HfZr2ZnP (space group Cmc2_1)
functional: PET-OMAD-S (machine-learned potential)
polycrystalline shear wave velocity: 2.302 km/s
θD from the mean sound velocity: 286.9 K

Ti2InN (space group R-3m), (11-20) surface, 9.2 Å film
functional: HSE
work function Φ: 3.57 eV

Sn3Si2 (space group Imma), neutral Si vacancy (site 2 of 2), 30-atom cell
functional: r²SCAN
average DOS within approximately ±0.4 eV of the Fermi level: 0.258 states/eV per atom

VCo3, (0001)-oriented film, around 14 Å in thickness
functional: GGA-PBEsol
remark: doubtful
cell parameter a: 4.917 angstrom
average nearest-neighbour interatomic distance: 2.399 angstrom
out-of-plane distance between the outermost atoms: 11.92 angstrom

Ca2Ir2Ga (space group Immm)
functional: TM
average DOS within approximately ±0.2 eV of the Fermi level: 0.450 states/eV per atom

ZnTiNb2O8 (space group P2), In-on-Zn substitution, substitution level 1/4
functional: mBEEF
calculated largest energy gap near the Fermi level: 2.969 eV
calculated E_gap (HOMO-LUMO): 0.000 eV

Y6Ag4AlGa (space group I4/mmm)
functional: SCAN+rVV10
calculated E_gap: 0.00 eV

Ca3PtGa3Sn2 (space group P-62m), (10-10) facet, film thickness 12.5 Å
functional: HSE
remark: doubtful: it includes the strain energy of another functional's geometry
surface energy per unit area: 0.79 J/m²

Sc2ZrCo3 (space group P-3m1), neutral Co-on-Zr antisite defect, 36-atom supercell, elemental reference states
functional: GGA-PBEsol
formation energy: 1.95 eV

Pt3SSe2Te3 (space group Cm), two-dimensional (2D) nanosheet, layer number N = 1
functional: HSE
remark: doubtful
CBM depth below vacuum: 4.75 eV

Mn4CrSe8 (space group R-3m), Co substituting for Mn (site 1 of 2), 1 in 8
functional: r²SCAN
cell parameter a: 7.240 angstrom
unit-cell edge length c: 18.08 angstrom
⟨d⟩ from the doped site to its 6 NNs: 2.568 angstrom
change in cell volume per atom: -1.974 %

AgGaTe2 (space group R3m)
functional: r2SCAN+SOC
remark: doubtful: the average over energy may be far from the value at the Fermi level itself, and can even change the other way
average DOS within approximately ±0.4 eV of the Fermi level: 0.229 states/eV per atom

Mg3TiTa3N8 (space group R-3m), neutral Ta vacancy, supercell of 30 atoms
functional: r2SCAN+SOC
average DOS within approximately ±0.4 eV of the Fermi level: 0.204 states/eV per atom

K2PbSeTe (space group P2_1/m), (010) facet, film thickness 13.5 Å
functional: PET-MAD-S 1.6 (machine-learned potential)
surface energy per unit area: 0.26 J/m²

CaCu2O3 (space group Pmmn), Ge-on-O substitution (3-fold site), substitution level 1/24
functional: r2SCAN+SOC
average DOS within approximately ±0.4 eV of the Fermi level: 0.262 states/eV per atom

LuSn2 (space group Cmcm), (001) facet, film thickness 8.5 Å
functional: GGA-PBEsol
average DOS within approximately ±0.2 eV of the Fermi level: 0.516 states/eV per atom